Simulation summary

When trigonal Mg3SbAs (P3m1, no. 156) is calculated with r2SCAN+rVV10, the mass density is 3.82 g/cc, the E_compound − E_competing phases is 37 meV/atom and the atomization energy per atom is 2.86 eV per atom.